First-principles data

With DFT-r2SCAN, we obtain for an H atom (neighbours Zn at 1.72 Å (which has 4 O), In at 1.85 Å (4 O); nearest O at 2.42 and 2.56 Å) at interstitial H (charge 0; as H on metal; nearest metals Zn at 1.7 Å, In at 1.8 Å, Zn at 2.7 Å, Ga at 3.3 Å and In at 3.4 Å) in amorphous In-Ga-Zn-O (In:Ga:Zn = 1:1:2) (remark: a learned potential made the glass; the structure isn't a minimum in HSE06; this form is never the stable one in HSE06) a net s spin on the atom (in its PAW sphere) of 0.064 electrons. Calculations on the reaction Ru(PhEt)(chd)* → Ru(chd)* + PhEt* on Ru(0001) precovered with 7.5 NH per nm² (1.59 nm² cell, PhEt: ethylbenzene, chd: 1,3-cyclohexadiene) with rev-vdW-DF2 (remark: this method missed its lab check on clean surfaces' barriers; the clean surface's value is doubtful; DFT didn't follow the whole path; it binds differently on the clean surface) yield an energy of the transition state less that on the clean surface, both relative to the gas of 1.03 eV. With HSE06 on r²SCAN geometries, we obtain for an In atom (bonded to 5 O; 3.89 Å from the defect) at an O vacancy holding one H (charge -1; as H on metal; the missing O was bonded to 2 In and 2 Ga; nearest metals Ga at 2.0 Å, In at 2.1 Å, In at 2.2 Å, Ga at 2.2 Å and In at 3.5 Å) in amorphous In-Ga-Zn-O (In:Ga:Zn = 3:2:1) (remark: such values missed their lab check, which had only other elements; a learned potential made the glass; metals trap two of the electrons, and in HSE06 such forms are almost never as stable as charge +1) a quadrupole coupling C_Q of ¹¹⁵In of 307 MHz. With rev-vdW-DF2 with HSE06 band edges, we obtain for Si-site Zr (Zr_{Si}) in ordered Ge0.25Si0.75 (space group P-4m2) (at the 2g position of the ordered alloy, a site surrounded by 2 Si and 2 Ge atoms at 2.38 Å on average, with chemical potentials set to their elemental values) (remark: not checked against measurements) a formation energy with Fermi level in mid gap of 1.83 eV and a most stable charge with Fermi level in mid gap of 0.00 e. With r²SCAN-D4/SMD//B3LYP-D4 with no outer waters, we obtain for the reaction of [Mn(NH3)5(H2O)]²⁺ with NH3 in water to give [Mn(NH3)6]²⁺ and H2O (remark: the same calculation in ωB97M-V/SMD missed its lab check; the method's mean absolute error on like measurements is 8.8 log units) a log10 of the binding constant at 25 °C of 1.0. With PBE0-D3(BJ), we obtain for gaseous ZnMe2(NMe3) a dipole moment of 3.21 D, a HOMO energy of -6.51 eV, a computed HOMO-LUMO gap of 6.13 eV, a zero-point energy of 506.4 kJ/mol, a standard entropy at 298 K of 451 J/(mol K) and a harmonic wavenumber of the strongest infrared band of 2986 cm-1. With PBE0-D3(BJ), we obtain for gaseous NbO(NH2)3 a dipole moment of 3.43 D, a HOMO energy of -6.84 eV, a computed HOMO-LUMO gap of 6.29 eV, a zero-point energy of 203.7 kJ/mol, a standard entropy at 298 K of 370 J/(mol K) and a harmonic wavenumber of the strongest infrared band of 430 cm-1. With DFT-r2SCAN, we obtain for polar o-HfO2 co-doped on the cation sublattice with La (6.25%) and Mo (3.12%) (no applied stress, one quasirandom Hf29La2MoO64 supercell, single-domain homogeneous reversal, Pbcm-mediated, O crossing from one side of the cation planes to the other) (remark: not checked against measurements) a switching barrier of 163.6 meV per formula unit, an energy of the reversed state relative to the start, with the dopants left in place of 5.4 meV per formula unit and a spontaneous polarization (half the charge switched along c) of 69.8 μC/cm². Calculations on a free pair of neutral calcium and bismuth atoms (lowest-energy state found, μ > 0 for Bi(δ+) polarity) with scalar-relativistic r²SCAN yield a dipole moment (0.3 Å apart) of 3.24 D, a dipole moment (0.35 Å apart) of 3.19 D, a dipole moment (0.4 Å apart) of -0.75 D, a dipole moment (0.45 Å apart) of -2.13 D, a dipole moment (0.5 Å apart) of -2.66 D and a dipole moment (0.6 Å apart) of -3.78 D. With r²SCAN on HSE06 geometries, we obtain for a silicon–oxygen divacancy (V_{Si}–V_{O}) in alpha-quartz silica (space group P3221) (charge +1, spin 1/2, about C1 symmetry, nucleus: O with 2 Si at 1.71 to 1.72 Å, part of the defect, 2.93 Å from the atom with the most spin) (remark: this charge is never the stable one; in a test radical the isotropic part was over 25% off the all-electron value) an isotropic ¹⁷O hyperfine coupling a of -2.58 MHz and an axial ¹⁷O hyperfine coupling b (A∥ = a + 2b) of -2.02 MHz. Calculations on the H-vacancy pair (H_{i}–V_{Si}) in 4H-silicon carbide (space group P63mc) (4H polytype, charge -2, C1 but nearly Cs symmetry, local vibrational mode: the 3rd highest of 3, a bend or wag of H across its bond to C) with DFT-r2SCAN (remark: may lie within the host's longitudinal optical band) yield a share of the mode's kinetic energy (on the defect's H) of 0.56, a share of the mode's kinetic energy (on a C 1.10 Å from the defect's H) of 0.28 and an angle of the motion from the c axis (for the defect's H) of 40 degrees. Calculations on aluminum interstitial in amorphous W2C (initially placed in the largest voids and relaxed, averaged over sites) with RPBE on r²SCAN geometries (remark: the same calculation in r2SCAN missed its lab check; a learned potential made the glass; the glass settled further at some sites; single hops understate the barrier to diffusion) yield a barrier of the easiest single hop of 1.94 eV and a solution energy at the easiest hop's saddle (against bulk Al) of 2.29 eV.